DFT results

Crystal	Symmetry	System	lab value	Theory	IP [eV]
double perovskite Sr2ScSbO6	P21/c	(001) surface, top layer 2 O, then ScSb, from the bulk band edges	-	HSE06	6.76
BaNb8O14	Pbam	(010) surface, top layer O, then half a layer of O and 2 Nb, from the bulk band edges	-	HSE06	6.46
GdNbO4	I41/a	(001) surface, top layer 2 O, then GdNb, from the bulk band edges	-	r²SCAN	7.64
CaBiVO5	Pbca	(011) surface, ending in O over CaV, from the bulk band edges	-	r²SCAN	6.34
Sr4Fe4O11	Cmmm	(021) surface, top layer Sr4O4, then O, from the bulk band edges	-	r2SCAN+U	3.41
NaSr3SbO6	R-3c	(11-20) surface, top layer 2 Sr, then 2 O, from the bulk band edges	-	HSE06	4.83
Cu2HgSiTeS3	Cm	(110) surface, top layer half a layer of Hg, then S, from the bulk band edges	-	HSE06	5.55
SrCuPS4	I-4	(112) surface, ending in S over 2 S, from the bulk band edges	-	HSE06	5.88
huntite-type YGa3(BO3)4	R32	(11-23) surface, top layer O, then 2 O and B, from the bulk band edges	-	r²SCAN	7.50
KReO4	I41/a	(110) surface, top layer O, then O, from the bulk band edges	-	r²SCAN	8.07
SrMg2NiF8	Cmmm	(010) surface, top layer F, then F and SrMg2NiF4, from the bulk band edges	-	r2SCAN+U	7.94
Ca2GeO4	Pnma	(110) surface, ending in GeO over 2 O and O, from the bulk band edges	-	HSE06	7.44
ZnCoF6	R-3	(01-12) surface, top layer F, then 2 F, from the bulk band edges	-	r2SCAN+U	10.05
SnS	Cmcm	(021) surface, top layer S, then Sn, from the bulk band edges	SnS (Pnma): ionisation energy = 4.71 eV (single crystal, 300 K, XPS)	r2SCAN+rVV10	5.42
cubic FeSe2	-	(100) surface, top layer Se, then Fe, from the bulk band edges	-	r²SCAN	5.23
CdAsP	I212121	(001) surface, top layer P, then 2 Cd, from the bulk band edges	-	r²SCAN	5.35